Computed values

When a neutral Ag vacancy (site 1 of 2) in LiAg3I4 in I-42m (32-atom cell, from the pure elements) is calculated with vdW-DF3-opt1 (remark: doubtful: it includes the strain energy of another functional's geometry), the ΔE_f is 0.78 eV. We ran DFT-PBEsol on the (100) surface of CoPdSi in P4/nmm (14.0 Å film) and found that its total magnetic moment per atom is 0.12 Bohr magnetons per atom. We ran DFT-r2SCAN on MgAuP in P3m1 and found that its D(E) averaged from about 0.2 eV below to about 0.2 eV above E_F is 0.187 states/eV per atom. When Ti₅VRh₆ in Immm is calculated with vdW-DF3-opt1 (remark: doubtful: it includes the strain energy of another functional's geometry), the E_form is -0.74 eV per atom.